| Crystal | Symmetry | Case | Method | Result |
|---|---|---|---|---|
| Lu₂Sc₂C₃ | I2₁3, cubic | temperature: 600, bands: hse06, carriers: holes, doping: 19 | AMSET without the carriers' screening of phonons (r2SCAN's bands fitted to HSE06's, with spin-orbit coupling) | AMSET-calculated hole mobility μh at 600 K 87 cm²/(V s); AMSET hole mobility along the second-best axis at 600 K 87 cm²/(V s); fraction of hole scattering due to polar phonons in the pure crystal at 600 K 97 %; hole POP scattering rate at 600 K (undoped crystal) 67.6 per ps; hole drift mobility μ computed using AMSET at a carrier density of 10¹⁹ cm⁻³ and 600 K 79 cm²/(V s); hole conductivity σp from AMSET (10¹⁹ holes/cm³, 600 K) 127 S/cm |
| NaCaHgBi | F4̄3m, cubic | temperature: 300, carriers: holes, doping: 19 | r2SCAN meta-GGA | clamped-ion permittivity ε∞ used for AMSET transport calculations 26.8 |